Task: estimate the r2SCAN+rVV10 result for MnPt$_{3}$O$_{8}$ in R$\bar{3}$m (remark: not the ground state).
Answer: V/N 11.5 Å³ per atom

Q: What does vdW-DF-cx give for the (110) surface of VW2Cr3 in P4/mmm (6.3 Å film) (remark: doubtful: it includes the strain energy of another functional's geometry)?
A: The surface formation energy is 3.84 J m-2.

Q: What does r2SCAN+rVV10 give for the neutral point defect Zr$_{Pt}$ in ZrCoPt$_{2}$ in I4/mmm (36-atom cell, chemical potentials of the pure elements) (remark: doubtful: it includes the strain energy of another functional's geometry)?
A: The formation energy is 1.52 eV.

Q: What does r2SCAN+rVV10 give for the Ti$_{4}$In$_{2}$C(001) surface in I4$_{1}$/amd (19.1 Å thick layer)?
A: The work function Φ is 4.17 eV.

Task: estimate the BEEF-vdW result for HfTiTa$_{2}$Ge$_{2}$ in I4mm.
Answer: D(E) averaged from about 0.4 eV below to about 0.4 eV above E$_{F}$ 0.567 states/eV per atom

Task: estimate the DFT (PBEsol) result for the neutral point defect Vac$_{Na}$ in K$_{3}$NaZn$_{2}$Sn$_{2}$ in Pm (32-atom cell, chemical potentials of the pure elements).
Answer: formation energy 0.95 eV

Task: estimate the DFT (PBEsol) result for the Nb$_{3}$Rh(110) surface in Fm$\bar{3}$m (6.8 Å thick layer).
Answer: surface formation energy 2.55 J m-2

Q: What does PBEsol+DMFT give for the (100) surface of IrCo4 in I4/m (8.4 Å film)?
A: The maximum PM-phase persistent d-shell moment is 1.376 μ_B, the maximum short-time (τ = 0) d-shell moment is 1.817 μ_B and the mass enhancement factor is 2.716.

Task: estimate the rSCAN result for infinite-layer CaFeO$_{2}$ in P4/mmm.
Answer: largest atomic spin magnetic moment 3.668 μ_B

Q: What does r2SCAN+SOC give for the point defect Pb$_{Ga}$ in Sc$_{2}$ZnGa in P4/mmm (substitution level 1/8)?
A: The D(E) averaged from about 0.4 eV below to about 0.4 eV above E$_{F}$ is 0.571 states/eV per atom.

Task: estimate the PBEsol+DMFT result for the CoPt$_{2}$(001) surface in Cmcm (7.6 Å thick layer).
Answer: maximum PM-phase persistent d-shell moment 1.695 μ_B, maximum short-time (τ = 0) d-shell moment 1.940 μ_B and mass enhancement factor 3.534

Q: What does optB88-vdW give for the SnPtGe(110) surface in F$\bar{4}$3m (6.6 Å thick layer) (remark: doubtful)?
A: The D(E) averaged from about 0.2 eV below to about 0.2 eV above E$_{F}$ is 0.679 states/eV per atom.

Task: estimate the r2SCAN+D3(BJ) result for the neutral point defect Ag$_{i}$ in AgCu$_{2}$BiF$_{8}$ in I422 (24-atom cell, chemical potentials of the pure elements).
Answer: formation energy 1.54 eV

Q: What does DFT (LDA) give for the point defect P$_{Sb}$ in CdSb$_{2}$ in P$\bar{3}$m1 (substitution level 1/18)?
A: The D(E) averaged from about 0.4 eV below to about 0.4 eV above E$_{F}$ is 0.424 states/eV per atom.

Q: What does r2SCAN+rVV10 give for the point defect Te$_{S}$ (site 2 of 2) in a sheet of ZrS$_{2}$I$_{2}$ (substitution level 1/12)?
A: The substitution energy is 0.92 eV.

Task: estimate the HISS result for the Cu$_{2}$GeS$_{2}$Se(010) surface in Imm2 (11.2 Å thick layer).
Answer: conduction band minimum below the vacuum level 4.37 eV